monoclinic HfO2 (P2_1/c), Al(Hf)-In(Hf) pair, charge -1, spin 1/2, about C1 symmetry, nucleus: Hf with 7 O at 2.07 to 2.21 Å, 3.13 Å from the atom with the most spin by r²SCAN on HSE06 geometries (remark: this charge is never the stable one; the isotropic part lacks core polarization) => isotropic component of the ¹⁷⁷Hf hyperfine tensor -8.27 MHz, ¹⁷⁷Hf anisotropic hyperfine parameter b (A∥ = a + 2b) -0.35 MHz